At the RPBE ΔSCF on r²SCAN+rVV10 geometries level, a surface Ru atom (bonded to 9 Ru, and to Si of the adsorbate; level with the adsorbate-free surface's top heavy atom) beside the adsorbed product of the step SiH3(NiPr2) → SiH3* + NiPr2* on pristine Ru(0001) (adsorption density 0.99 nm⁻²) (remark: its lab check passed, but had no case like this; the product may have lower forms) shows a Ru 3d5/2 binding energy (referenced to the Fermi level, calibrated to one measured line) of 279.62 eV and a Ru 3d5/2 BE shift from the substrate signal of -0.38 eV.